Simulation summary

Compound	Case	Theory	Remark	Result
Si(111) with CH$_{3}$ chemisorbed on all top-layer Si atoms, one per atom	F atom (in BF2; bonded to B; one of 2 alike) of reacted BF3 (split into CH3BF2 (with CH3 from the slab, with no bond to the surface) and F (on Si)), θ = 0.87 nm⁻²	r²SCAN on r²SCAN+rVV10 geometries	other products may be lower	Bader charge of F (ground state) -0.84 e; Bader charge of F (with the core hole, counting its charge) -0.01 e; adsorbate's gain of Bader electrons with the core hole (which overstates the charge transfer) 0.26
(2×2) phase of fcc-site O on Ir(111) at 1/4 ML coverage	F atom (bonded to Ir of the surface; F-surface Ir 1.94 Å) of reacted NF3 (split into NO (with O from the slab, with no bond to the surface) and 3 × F (on Ir)), θ = 0.98 nm⁻²	r²SCAN on r²SCAN+rVV10 geometries	other products may be lower	Bader charge of F (ground state) -0.56 e; Bader charge of F (with the core hole, counting its charge) 0.01 e; adsorbate's gain of Bader electrons with the core hole (which overstates the charge transfer) 0.48
hydroxylated α-Al$_{2}$O$_{3}$(0001) surface with 15.3 bridging OH groups per nm²	F atom (in a molecule with no bond to the surface; bonded to C; one of 6 alike) of intact adsorbed hexafluoroacetylacetone (enol), θ = 0.73 nm⁻²	r²SCAN on r²SCAN+rVV10 geometries	at best metastable, as a reacted form is lower; less sure, as electrons probably drifted into a level that the hole pulls down	Bader charge of F (with the core hole, counting its charge) 0.08 e; adsorbate's gain of Bader electrons with the core hole (which overstates the charge transfer) 0.11
clean (-111) face of ZrO$_{2}$ in the monoclinic phase	F atom (in F5W; bonded to W; 2.6 Å above the adsorbate-free surface's top heavy atom; one of 2 alike) of reacted WF6 (split into F5W (on O and Zr) and F (on Zr)), θ = 0.75 nm⁻²	r²SCAN on r²SCAN+rVV10 geometries	other products may be lower	Bader charge of F (ground state) -0.58 e; Bader charge of F (with the core hole, counting its charge) 0.05 e; adsorbate's gain of Bader electrons with the core hole (which overstates the charge transfer) 0.36; range of the initial-state F 1s shifts over the like atoms (highest less lowest) 0.37 eV
bare (0001)-oriented ruthenium surface	F atom (bonded to W, and to Ru of the surface; F-W 2.14 Å, F-surface Ru 2.22 Å) of intact adsorbed WF6, θ = 0.99 nm⁻²	r²SCAN on r²SCAN+rVV10 geometries	-	Bader charge of F (ground state) -0.67 e; Bader charge of F (with the core hole, counting its charge) -0.04 e; adsorbate's gain of Bader electrons with the core hole (which overstates the charge transfer) 0.56
bare monoclinic HfO2(-111)	F atom (in F5Mo; bonded to Mo; one of 2 alike) of the adsorbed product of the step MoF6 → MoF5* + F*, coverage 0.76 per nm²	r²SCAN on r²SCAN+rVV10 geometries	the product may have lower forms	Bader charge of F (ground state) -0.55 e; Bader charge of F (with the core hole, counting its charge) 0.06 e; adsorbate's gain of Bader electrons with the core hole (which overstates the charge transfer) 0.37; range of the initial-state F 1s shifts over the like atoms (highest less lowest) 0.15 eV
α-cristobalite SiO2(101) with 4.9 single silanols per nm²	F atom (bonded to Ga) of intact adsorbed GaF3, coverage 0.61 per nm²	r²SCAN on r²SCAN+rVV10 geometries	-	Bader charge of F (ground state) -0.70 e; Bader charge of F (with the core hole, counting its charge) 0.06 e; adsorbate's gain of Bader electrons with the core hole (which overstates the charge transfer) 0.10
bare a-InGaZnO$_{4}$	F atom (in a molecule with no bond to the surface; bonded to Cl; 2.0 Å above the adsorbate-free surface's top heavy atom) of intact adsorbed ClF3, θ = 0.86 nm⁻²	r²SCAN on r²SCAN+rVV10 geometries	one small patch, and a learned potential made the glass; partly dissociated, with a bond stretched by over 18%; at best metastable, as a reacted form is lower; less sure, as electrons probably drifted into a level that the hole pulls down; a charge-transfer final state, so the main line may lie higher	Bader charge of F (with the core hole, counting its charge) 0.11 e; adsorbate's gain of Bader electrons with the core hole (which overstates the charge transfer) 0.51
NH$_{2}$- and NH-covered beta-phase Si$_{3}$N$_{4}$(0001) (6.0 and 6.0 per nm², respectively)	F atom (bonded to Cl; accepting an H bond from N; one of 3 alike) of intact adsorbed ClF3, θ = 0.67 nm⁻²	r²SCAN on r²SCAN+rVV10 geometries	at best metastable, as a reacted form is lower; less sure, as electrons probably drifted into a level that the hole pulls down	Bader charge of F (with the core hole, counting its charge) 0.04 e; adsorbate's gain of Bader electrons with the core hole (which overstates the charge transfer) 0.22
Mo(110) slab with a p(2×1) array of O adatoms in threefold-coordinated hollows (½ monolayer)	F atom (in F5W; bonded to W, and to Mo of the surface; one of 2 alike) of the adsorbed product of the step WF6 → WF5* + F*, θ = 0.89 nm⁻²	r²SCAN on r²SCAN+rVV10 geometries	the product may have lower forms	Bader charge of F (ground state) -0.71 e; Bader charge of F (with the core hole, counting its charge) -0.06 e; adsorbate's gain of Bader electrons with the core hole (which overstates the charge transfer) 0.55
clean (110) surface of RuAl	F atom (bonded to 2 Al of the surface) of reacted SF6 (split into F3S (on Ru), 2 × F (on Al and Ru) and F (on Al)), θ = 1.00 nm⁻²	r²SCAN on r²SCAN+rVV10 geometries	other products may be lower	Bader charge of F (ground state) -0.90 e; Bader charge of F (with the core hole, counting its charge) -0.15 e; adsorbate's gain of Bader electrons with the core hole (which overstates the charge transfer) 0.32
TiN(111), with a full layer of O in the places of the next N, and H on one O in three	F atom (bonded to Ti of the surface) of reacted ClF3 (split into Cl (on Ti), 2 × F (on Ti) and HF (with H from the slab, with no bond to the surface)), coverage 1.08 per nm²	r²SCAN on r²SCAN+rVV10 geometries	an idealized termination; other products may be lower	Bader charge of F (ground state) -0.61 e; Bader charge of F (with the core hole, counting its charge) 0.02 e; adsorbate's gain of Bader electrons with the core hole (which overstates the charge transfer) 0.43